optB86b-vdW on r²SCAN geometries run on RhSi (Pnma), In on Si's site (remark: not checked against measurements) finished: solution energy of In relative to bulk In and bulk Si = 1.86 eV
GGA-PBEsol run on otherwise hydrogen-terminated Si(110) surface, band of the antisymmetric Si-Cl stretch of Cl bonded to Si (one mode per cell) at the reacting site after the step SiHCl3(g) → SiHCl2* + Cl* (at two bonded surface atoms (bare Ge and bare Ge)), 1.3 nm² cell (remark: the product may have lower forms) finished: mean bond distance of the stretching bonds = 2.057 Å
optB88-vdW//rev-vdW-DF2 run on the reaction Hf(N(CH3)2)3(Cp)* → Hf(CH3NCH2)(N(CH3)2)2(Cp)* + H* on Hf/N-terminated HfN(100) (remark: the same calculation in rev-vdW-DF2 missed its lab check) finished: activation energy from the adsorbed reactant = 1.12 eV, E_TS relative to the gas-phase reactant = -1.53 eV
GGA-PBEsol run on otherwise hydrogen-terminated Ge(110) surface, band of the Ge-H stretch of GeH bonded to three Ge (one mode per cell) beside the reacting site before the step SiH4(g) → SiH3* + H* (at two bonded surface atoms (bare Ge and bare Ge)), 1.4 nm² cell finished: mean bond distance of the stretching bonds = 1.558 Å